Calculated properties

## ZrSn4S8Se2 (P3m1)
WC results
hole effective mass (harmonic mean over directions): 0.557 m_0